{"formula": "Co transport along the (10-13)/[1-210] symmetric tilt grain boundary in hexagonal close-packed Ru", "xc": "RPBE", "remark": "the same calculation in r2SCAN missed its lab check", "energy of the segregated solute minus that at its most stable site in bulk Ru [eV]": -0.26}